r2SCAN+U run on BaYMn2O5 (P4/nmm) finished: density = 5.86 g/cm3, density of states at the Fermi level = 0.07 per eV per atom